Computed values

Q: What does HSE06 ΔSCF on r2SCAN+rVV10 geometries give for a C atom (bonded to 3 H and S) of intact adsorbed MeSH on dried amorphous SiO2 surface with strained, exposed Si and a free OH density of 1.4 nm⁻² (adsorbed at a surface density of 0.69 × 10¹⁴ per cm²) (remark: not checked against measurements; one small patch, and a learned potential made the glass; the surface is metastable, as it has a lower form)?
A: The core-level C 1s binding-energy shift (relative to C bonded to 3 H and S in gaseous MeSH) is 0.66 eV.

Task: estimate the PBEsol ΔSCF on r2SCAN+rVV10 geometries result for a C atom (in CH3O2S; bonded to 3 H and S) of reacted MeSO3H (split into CH3O2S (on Ru) and OH (on Ru)) on bare Ru(0001) (coverage 0.99 per nm²) (remark: not checked against measurements; other products may be lower).
Answer: core-level C 1s binding-energy shift (relative to C bonded to 3 H and S in gaseous MeSO3H, after adding the adsorbate-free surface's work function) -1.76 eV

Task: estimate the PBEsol ΔSCF on r2SCAN+rVV10 geometries result for a C atom (bonded to 2 H, C and Ru; one of 2 alike) of intact adsorbed tricarbonyl(2,3-dimethylbutadiene)ruthenium on (-111)-oriented monoclinic HfO2 after surface hydroxylation (2.3 × 10¹⁴ terminal and 2.3 × 10¹⁴ bridging OH groups/cm²) (adsorbed at a surface density of 0.76 × 10¹⁴ per cm²) (remark: not checked against measurements).
Answer: core-level C 1s binding-energy shift (relative to C bonded to 2 H, C and Ru in gaseous Ru(dmbd)(CO)3) -0.09 eV

Task: estimate the r2SCAN ΔSCF on r2SCAN+rVV10 geometries result for a C atom (bonded to H and 2 C, and to Mo of the surface; C-C 1.44 to 1.46 Å, C-surface Mo 2.20 Å; one of 3 alike) of intact adsorbed PhSH on clean Mo(110) surface (adsorbed at a surface density of 0.89 × 10¹⁴ per cm²) (remark: not checked against measurements; at best metastable, as a reacted form is lower).
Answer: core-level C 1s binding-energy shift (relative to C bonded to H and 2 C in gaseous PhSH, 1.39 and 1.39 Å from its heavy neighbours, after adding the adsorbate-free surface's work function) -1.66 eV, initial-state part of the C 1s shift (relative to C bonded to H and 2 C in gaseous PhSH, 1.39 and 1.39 Å from its heavy neighbours, after adding the adsorbate-free surface's work function) 1.09 eV and final-state (screening) part of the C 1s shift (relative to C bonded to H and 2 C in gaseous PhSH, 1.39 and 1.39 Å from its heavy neighbours, after adding the adsorbate-free surface's work function) -2.75 eV